The reaction O-SiMe3* + WF6 → O-WF5* + SiMe3F (inhibitor's displacement; following O-H* + SiMe3(NMe2) → O-SiMe3* + HNMe2; the grafted Si is bonded to one O of the surface) on OH-terminated α-cristobalite SiO2(101), 4.9 single SiOH/nm² (cell cross-section 1.63 nm² parallel to the surface) was studied in RPBE//r²SCAN+rVV10 (remark: not checked against measurements; a higher saddle may lie on the way), where its surface reaction barrier from the adsorbed reactant, E_act equals 3.21 eV, its E_TS relative to separated reactants equals 3.50 eV, its ΔE‡_rev (adsorbed products) equals 3.49 eV and its overall energy barrier including desorption (largest rise from any state to a later one) equals 3.50 eV.

The reaction [C6H5N]H* + Ru(EtCp)2 → [C6H5N]Ru(EtCp)* + EtCpH (Ru(EtCp)2 = bis(ethylcyclopentadienyl)ruthenium) at a full inhibitor layer of aniline (bound by aniline + OH* → C6H6N* + H2O; 4.5 per nm²), less one molecule per cell, on amorphous Al2O3 with 7.2 OH/nm² (cell footprint 1.11 nm²) was studied in r²SCAN+rVV10 (remark: not checked against measurements; a higher saddle may lie on the way; crowded by its periodic images; one patch of a glass that a learned potential made; the slab has a lower form), where its E_TS − E_IS, with the adsorbed state as initial state (IS) equals 3.94 eV.